Calculated properties

* BiAlTeCl4 in I-4: r²SCAN+rVV10 shifted to the HSE06 gap n(E ⊥ c) at 589 nm 2.32, real part of the refractive index for E ∥ c at 589 nm 2.35
* In2TiF8 in C2/m: r²SCAN+U+rVV10 number of electrons in occupied 2p states per F atom 5.5, normalized first moment of the occupied F 2p projected density of states about the VBM -4.05 eV
* YCrF5 in P2_1/c: r²SCAN+U Cr local moment 3.05 μ_B
* Ti3Bi2 in R-3m: r2SCAN meta-GGA number of electrons in occupied 3d states per Ti atom 3.0, Ti 3d-band center vs. E_F (occupied states) -1.36 eV, number of electrons in occupied 6s states per Bi atom 1.7, Bi 6s-band center vs. E_F (occupied states) -11.41 eV, number of electrons in occupied 6p states per Bi atom 3.6, Bi 6p-band center vs. E_F (occupied states) -3.18 eV
* Ru2Zn3 in P4_132, 99Ru Mössbauer effect: r2SCAN meta-GGA isomeric shift of ruthenium referred to Ru metal -0.13 mm/s, quadrupole coupling eQV_zz at the Ru site -0.52 mm/s, V_zz at the Ru nucleus -6.75 ×10²¹ V/m², (V_xx − V_yy)/V_zz at the Ru site 0.00
* Sc2Pt4GaAl in P-3m1: r2SCAN meta-GGA cell volume per atom 17.0 Å³/atom
* Sr3Te2Se in Immm: r²SCAN+rVV10 shifted to the HSE06 gap static index of refraction (electronic only) 2.28, high-frequency dielectric constant 5.22, real part of the complex refractive index at 589 nm 2.43, double refraction at long wavelengths 0.004, 589 nm birefringence 0.005, E_onset (direct absorption, α = 1/μm) 3.21 eV
* La7As5P in Cmcm: r²SCAN+rVV10 calculated band gap 0.00 eV
* RhIrZn4Si2 in P-6m2: r2SCAN meta-GGA abs. cross section per particle volume (small sphere in water, 400–700 nm) 12 μm²/μm³, abs. cross section per particle volume (small sphere in water, 700–1350 nm) 5.9 μm²/μm³
* Sr3Rh7B2 in R-3m: r2SCAN meta-GGA (remark: metallic, and in good metals electrons carry most of the heat) K/μ 2.53, v_l 4.80 km s⁻¹, transverse elastic wave velocity v_t 2.44 km s⁻¹, mean sound velocity v_m 2.74 km s⁻¹, Debye temperature T_D 320 K, κ_min 0.83 W/(m·K)
* Mg4In5Bi2 in P-1: r2SCAN meta-GGA number of electrons in occupied 6p states per Bi atom 3.6, Bi 6p-band center vs. E_F (occupied states) -2.56 eV
* I2BrCl in Cmc2_1: r²SCAN + SOC valence-band spin splitting 140 meV, conduction-band spin splitting Δ_c 61 meV
* La3Ir2In3 in C2/m: r2SCAN meta-GGA width of the hyperbolic frequency range 0.00 eV, mean imaginary dielectric constant ε₂ due to interband transitions at wavelengths of 800 to 2500 nm 33
* Ba3AlO4F in Pnma: r2SCAN meta-GGA second-order elastic constant C44 44.1 GPa, second-order elastic constant C55 38.5 GPa, second-order elastic constant C66 37.2 GPa
* La4AuTe2Se in P2/m: r²SCAN+rVV10 E_f -1.68 eV per atom
* TlHSO4 in P2_1/m: r2SCAN meta-GGA calculated minimum vertical gap between the valence and conduction bands 5.14 eV, calculated band-gap energy (incl. SOC) 4.73 eV